Calculated properties

AuCuSeS3 in P21/m; DFT-PBEsol; calculated largest gap near EF 0.383 eV; calculated E_LUMO − E_HOMO 0.383 eV
Pt2Sn3 in P63/mmc, Al substituting for Sn (10-fold site), 16.7% Al; DFT (r2SCAN); a-axis length 4.287 Å; c 13.05 Å; average bond length at the dopant site (10 nearest neighbors) 2.953 Å; per-atom volume change ΔV/V0 -3.852 %
Ti6Ru5Ir in Immm, (001) surface, 12.9 Å film; r²SCAN+SOC; near-Fermi-level density of states (DOS, window half-width ≈ 0.2 eV) 0.575 states/eV per atom
AuAsTe in C2/m, (100) surface, 11.8 Å film; hybrid DFT (HSE06); work function 4.76 eV